[HSE06] AgCu2Bi4 (space group No. 166): cell volume per atom = 24.7 Å^3/atom